Computed values

* monoclinic HfO2 (#14), Rh interstitial defect (Rh_i), charge +2, spin 1/2, about Ci symmetry, nucleus: O with 1 Rh at 2.00 Å and 3 Hf at 2.13 to 2.21 Å, 2.0 Å from the atom with the most spin, mean of 2 alike: HSE06 ¹⁷O isotropic hyperfine coupling constant -3.28 MHz, axial component of the ¹⁷O hyperfine tensor, (A∥ − A_iso)/2 -3.19 MHz, eQV_zz/h at the ¹⁷O nucleus -4.58 MHz, EFG asymmetry (Vxx − Vyy)/Vzz 0.38, Voronoi atomic spin population ρ 0.010 electrons, l = 1 component of the spin population in the atom's PAW sphere 0.005 electrons
* ordered Hf0.5Zr0.5O2 (#7), C-C pair (CO–CO), polar orthorhombic phase, Hf and Zr in alternate (001) planes, charge +1, spin 1/2, on the O site with 2 Hf and 2 Zr at a mean 2.19 Å and the O site with 2 Hf and 2 Zr at a mean 2.19 Å, about C1 symmetry, nucleus: O with 2 Hf at 2.05 to 2.12 Å and 1 Zr at 2.06 Å, 2.71 Å from the atom with the most spin: DD-PBE0 on HSE06 geometries (remark: this charge is never the stable one) ¹⁷O isotropic hyperfine coupling constant -8.18 MHz, axial component of the ¹⁷O hyperfine tensor, (A∥ − A_iso)/2 -4.04 MHz, eQV_zz/h at the ¹⁷O nucleus 1.30 MHz, Voronoi atomic spin population ρ 0.029 electrons